Simulation summary

H-terminated Si(111) (one H per top-layer Si atom), Br atom (bonded to Si of the surface; one of 2 alike) of reacted Br2 (split into 2 × Br (on Si)), adsorption density 0.87 nm⁻² by HSE06 ΔSCF on r2SCAN+rVV10 geometries (remark: its lab check passed, but had no case like this; other products may be lower) => Br 3d5/2 binding energy (referenced to the vacuum level of the adsorbate-free surface, calibrated to one measured line) 73.93 eV